DFT results

Calculations on an O atom (bonded to 3 In and 1 Ga; 2.68 Å from the defect) at an O vacancy holding two H (charge +2; as one H on metal and a hydroxyl; the missing O was bonded to 3 In and 1 Ga; nearest metals In at 2.1 Å, In at 2.2 Å, Ga at 2.4 Å, In at 2.4 Å and Ga at 3.7 Å) in a-In–Ga–Zn–O with cation ratio In:Ga:Zn = 3:2:1 with r2SCAN (remark: not checked against measurements; a learned potential made the glass; without the cell's charged background, about 0.2 eV higher per unit of positive charge; with the core hole its sign may differ) yield an initial-state oxygen 1s core-electron binding energy minus its mean value in the film without defects of 0.55 eV and an initial-state contribution to the O 1s binding energy shift, referenced to the same atom with no defect present of 0.18 eV. Calculations on InAlP2 (P-4m2) with Mg on 3.12% of the Al sites (3.4×10²⁰ cm⁻³) (ordered alloy, periodic array of neutral dopants, at the undoped r2SCAN lattice, no spin-orbit coupling) with LAK on r2SCAN geometries (remark: not checked against measurements) yield an energy of the conduction valley at 0.21 of the way from Γ to Z relative to the band edge in the undoped host of 0.137 eV, a change on doping in the energy of the conduction valley at 0.21 of the way from Γ to Z relative to the band edge of -0.001 eV, an energy of the conduction valley at R relative to the band edge in the undoped host of 0.323 eV and a change upon doping in the energy offset of the R conduction valley from the CBM of -0.011 eV. With HSE06 ΔSCF on r2SCAN geometries, we obtain for an O atom (neighbours Ga at 1.80 Å (which has 4 O), Ga at 1.91 Å (5 O), Ga at 1.96 Å (4 O); 2.47 Å from the defect) at an O vacancy holding two H (charge 0; as two H on metals; the missing O was bonded to 2 Ga and 1 Zn; nearest metals Ga at 1.7 Å, Zn at 1.8 Å, Ga at 2.1 Å, Ga at 3.0 Å and Ga at 3.3 Å) in amorphous Ga-Zn mixed oxide with a molar Ga-to-Zn ratio of 2:1 (remark: not checked against measurements; a learned potential made the glass) an O 1s XPS binding energy shift vs. the mean over O atoms in the defect-free film of -0.18 eV. With rev-vdW-DF2, we obtain for Si2H6(a) → SiH3SiH2(a) + H(a) on Si-terminated TaSi2(10-12) predosed to a coverage of 15.7 F atoms/nm² (cell cross-section 1.53 nm^2) (remark: this method missed its lab check on clean surfaces' barriers; the layer has a lower arrangement that the search missed; the surface itself rearranges; counts from the reactant's rearranged layer; the search may have missed a lower arrangement of the layer; may include a further rebuilding of the surface; it binds differently on the clean surface; the clean surface's value is doubtful) an ETS(covered) − ETS(clean), both relative to the gas phase of 1.64 eV. Calculations on the first intermediate of H2O2-mediated aqueous oxidation of the Ge-Si bond in GeH2(SiH3)-SiH3, a cluster representing SiGe (6 further explicit waters, etchant at 1 mol/L, multistep oxidation; at this point: with the bond whole) with ωB97M-V/SMD//B3LYP-D4 yield a Wiberg bond order (WBO) of the germanium–silicon bond to the leaving group of 0.93, a partial charge on the central Ge from IAO population analysis of 0.01 e and an intrinsic atomic orbital (IAO) charge of the departing silicon of 0.54 e. Calculations on a Cl atom (bonded to Zr; one of 4 alike) of intact adsorbed ZrCl4 on amorphous Si2N2O surface with NH2, OH and NH densities of 1.7, 3.4 and 3.4 nm⁻², respectively (areal coverage of 0.85 per square nanometer) with PBEsol ΔSCF on r2SCAN+rVV10 geometries (remark: not checked against measurements; one small patch, and a learned potential made the glass; the surface is metastable, as it has a lower form) yield a Cl 2p3/2 binding energy shift relative to Cl bonded to Zr in gas-phase ZrCl4 of -2.37 eV. With harmonic transition-state theory on rev-vdW-DF2, we obtain for H loss from Ru(C6H6)(chd)* to give Ru(cyclo[CCHCHCHCHCH])(chd)*, with H left adsorbed, on Ru(0001) already covered by 3.8 adsorbed CO per nm² (1.59 nm² cell, chd: 1,3-cyclohexadiene) (remark: this method missed its lab check on clean surfaces' barriers; an adsorbate's ring lies on the surface, and has nearly left its metal) a log10 of the reverse rate coefficient in s⁻¹ per surface site at 300 °C, for unit coverages of the reacting species of -14.9. With r2SCAN, we obtain for an O atom (bonded to 1 In, 1 Ga and 2 Zn; 3.72 Å from the defect) at interstitial H (charge +1; as a hydroxyl; nearest metals Zn at 2.4 Å, In at 2.5 Å, Zn at 2.5 Å, In at 2.6 Å and Zn at 2.7 Å) in a-In–Ga–Zn–O with cation ratio In:Ga:Zn = 1:1:4 (remark: such values missed their lab check; a learned potential made the glass; includes a lasting rearrangement of the glass) a nuclear quadrupole coupling constant C_Q of ¹⁷O of 3.61 MHz and an EFG asymmetry parameter η of 0.36. With r2SCAN, we obtain for an oxygen divacancy in monoclinic hafnium oxide (first O site 4-coordinate by Hf, mean 2.20 Å, second O site 3-coordinate by Hf, mean 2.08 Å, spin-only moments 0 μB (charge +2) and 1 μB (charge +1), charge +2 in a higher-lying local minimum) (remark: the pair isn't bound at some charges; the host also self-traps holes; such values missed their lab check) a FWHM at 0 K of the luminescence from hole capture by a centre of charge +1 of 0.44 eV. With HSE06-D3(BJ)//r2SCAN+rVV10 with a ωB97M-V cluster correction, we obtain for the reaction Sn (second layer) + Si (top layer) → Sn (top layer) + Si (second layer) (direct exchange between the top two layers; the two bonded atoms swap places directly, with no adatom or vacancy to help) on Si(001) surface with a 2×1 surface unit cell and H termination (periodic surface cell, 2.36 nm²) (remark: not checked against measurements) a highest minimum-to-saddle barrier of 3.45 eV and an E_rev‡, largest minimum-to-saddle rise of 3.35 eV. With LAK on r2SCAN geometries, we obtain for an O atom (bonded to 3 In and 1 Zn at 2.03 to 2.32 Å) in amorphous In-Zn mixed oxide with a molar In-to-Zn ratio of 5:1 (quenched sample no. 4, free of defects) (remark: such values missed their lab check; a learned potential made the glass) a nuclear quadrupole coupling constant C_Q of ¹⁷O of 4.29 MHz. Calculations on titanium at the hafnium position adjacent to aluminum at the silicon position in hafnon (hafnium silicate) (energetically preferred configuration in each charge state) with HSE06 (remark: the supercell may bias an open shell's anisotropy; not checked against measurements) yield an ε(+1/0) − E_VBM at ΔV/V = -1.5% (hydrostatic) of 0.306 eV, an ε(+1/0) − E_VBM at ΔV/V = +1.5% (hydrostatic) of 0.320 eV, a defect level E(+1/0) − Ev, (001) biaxial strain of -2% of 0.315 eV, a defect level E(+1/0) − Ev, (001) biaxial strain of +2% of 0.299 eV, a (+1/0) charge transition level above the VBM at -1% strain under uniaxial stress along [100], most favorable defect orientation of 0.305 eV and a (+1/0) charge transition level above the VBM at +1% strain under uniaxial stress along [100], most favorable defect orientation of 0.305 eV. Calculations on an N atom (in a molecule with no bond to the surface; bonded to 2 C and Ta; N-C 1.44 to 1.45 Å, N-Ta 2.04 Å; one of 4 alike) of intact adsorbed Ta(NMe2)5 on Si(100)-(2×1) with two H atoms per dimer, one at each end (areal coverage of 0.85 per square nanometer) with r2SCAN+rVV10 yield a vertical offset Δz from the highest non-H atom of the pre-adsorption surface of 4.2 angstrom. Calculations on an O atom (bonded to 2 Ga and 2 Zn; 3.55 Å from the defect) at an O vacancy holding one H (charge -1; as H on metal; the missing O was bonded to 1 In, 1 Ga and 1 Zn; nearest metals Ga at 1.8 Å, Zn at 1.9 Å, Zn at 2.5 Å, In at 2.7 Å and Ga at 3.6 Å) in a-In–Ga–Zn–O with cation ratio In:Ga:Zn = 2:1:2 with HSE06 on r2SCAN geometries (remark: such values missed their lab check; a learned potential made the glass; it may ionize in a larger cell; metals trap two of the electrons, and in HSE06 such forms are almost never as stable as charge +1; the sign means little, as η is near 1) yield a nuclear quadrupole coupling constant C_Q of ¹⁷O of -2.53 MHz. Calculations on a loss peak (mostly the O-H stretch of OH bonded to two Al) in the infrared difference spectrum (after less before, reacting groups only, field normal to the surface, 20 cm-1 line width) of the step O-SiMe3* + TiCl4 → O-TiCl3* + SiMe3Cl (earlier: SiMe3(NMe2) binds at O-H and loses NMe2 as HNMe2) on hydroxylated α-Al2O3(0001) with a bridging OH density of 15.3 nm⁻² (supercell cross-section 1.4 nm²) with r2SCAN+rVV10 (remark: such values missed their lab check in r2SCAN+rVV10; the product may have lower forms) yield a harmonic frequency of 3800 cm^-1. Calculations on gallium at the zirconium position in monoclinic zirconia (charge +1, spin 1, about C1 symmetry, nucleus: O with 3 Zr at 2.08 to 2.18 Å and 1 O at 2.32 Å, 5.13 Å from the atom with the most spin) with DD-PBE0 on HSE06 geometries (remark: a lower, rearranged state exists) yield a ¹⁷O isotropic hyperfine coupling constant of -19.1 MHz, an electron–nuclear dipolar coupling constant T for ¹⁷O (A∥ = A_iso + 2T) of -20.5 MHz, a CQ(¹⁷O) of -3.59 MHz and a Voronoi atomic spin population ρ of 0.250 electrons. With PBEsol, we obtain for V_Ga-mediated B_Ga diffusion in zinc blende gallium antimonide (path: the lowest for long-range travel, charge -3) (remark: not checked against measurements) a diffusion barrier of 2.33 eV, a ΔVm (> 0 if the migration barrier rises under compression) of -1.2 Å³, a minimum ∂Em/∂ε_biax over orientations, (001) plane, tensile strain positive of -47 meV/%, a biaxial strain sensitivity of the activation energy for migration, (001) plane, tension positive, signed maximum over orientations of 43 meV/%, a (∂Em/∂ε)_min over orientations, uniaxial stress along [110], tension positive of -27 meV/% and a maximum strain derivative of the migration barrier over orientations, uniaxial stress along [110] (tensile strain positive) of 64 meV/%. With LDA on r2SCAN+rVV10 geometries, we obtain for Na dopant on the Zn sublattice at the (21-30)-plane 180° domain wall in wurtzite ZnO (IDB* model, kink interval 2½ cells, step mechanism: kink motion, charge: -1, wall area per defect: 89 Å²) (remark: not checked against measurements; uncorrected for its images' field, which can attract the wall) an E_bind (defect–wall, positive when attractive) of 0.094 eV and an absolute energy difference between the two domains of 0.000 eV. With RPBE ΔSCF on r2SCAN+rVV10 geometries, we obtain for a C atom (bonded to H and 2 O, and to Ta of the surface) of intact adsorbed HCOOH on clean Ta(110) surface (areal coverage of 0.81 per square nanometer) (remark: not checked against measurements) a ΔBE(C 1s) vs. C bonded to H and 2 O in HCOOH(g) (adsorbate-free surface work function added) of -3.84 eV. Calculations on calcium at the aluminum position adjacent to boron at the aluminum position in wurtzite aluminum nitride [P63mc, No. 186] (energetically preferred configuration in each charge state) with r2SCAN (remark: not checked against measurements) yield a relaxation volume of the defect with charge 0 of 8.2 Å³, a formation energy sensitivity to equibiaxial tensile strain in the (001) plane for the defect with charge 0, ∂E_form/∂ε of -232 meV/%, a rate of change of the formation energy with uniaxial-stress tensile strain along [100], q = 0, lowest value over orientations of -124 meV/% and a strain derivative of the defect formation energy for uniaxial stress along [100] (tensile strain positive), charge state 0, maximum over defect orientations of 1 meV/%. With HSE06 on r2SCAN geometries, we obtain for an O atom (bonded to 2 In, 1 Ga and 1 Zn; 2.64 Å from the defect) at interstitial H (charge -1; as H on metal; nearest metals In at 1.8 Å, Ga at 1.9 Å, Zn at 2.5 Å, Zn at 3.2 Å and In at 3.3 Å) in a-In–Ga–Zn–O with cation ratio In:Ga:Zn = 2:1:3 (remark: such values missed their lab check; a learned potential made the glass; usually not the lowest form at this charge; includes a lasting rearrangement of the glass) a nuclear quadrupole coupling constant C_Q of ¹⁷O of 3.28 MHz. Calculations on the 13 O atoms (those within 4 Å of the defect) at an O vacancy (charge 0; the missing O was bonded to 2 In and 2 Zn; nearest metals In at 1.7 Å, Zn at 1.9 Å, Zn at 2.1 Å, In at 2.9 Å and Zn at 3.2 Å) in amorphous In-Zn mixed oxide with a molar In-to-Zn ratio of 1:5 with r2SCAN (remark: not checked against measurements; a learned potential made the glass; it may ionize in a larger cell) yield an initial-state ⟨EB(defect) − EB(no defect)⟩ for the O 1s level of the same atoms of 0.03 eV. Calculations on the gas-phase dissociative electron attachment e⁻ + Ti(NMe2)3(SMe) → Ti(NMe2)3 + SMe⁻ with r2SCAN-D4//ωB97X-D3(BJ) (remark: not checked against measurements) yield a minimum energy thermochemically required for the reaction at 0 K of 1.77 eV. Calculations on Au on Zr's site in ZrSiO4 [I41/amd] with r2SCAN with HSE06 band edges (remark: spin-orbit coupling matters here, and is left out; less sure for a partly filled d or f shell; the host's gap may be too narrow) yield a (2-/3-) CTL above the VBM of 4.80 eV and a (2-/3-) CTL below the CBM of 1.65 eV.